formula	space group	system	functional	lattice constant a [Å]	mean distance from the doped site to its 6 nearest neighbours [Å]	change in volume per atom [%]
manganese chromite (MnCr₂O₄)	F-43m	substitutional Sn on the Cr site, 1/8 substitution	PBEsol	8.437	2.099	2.758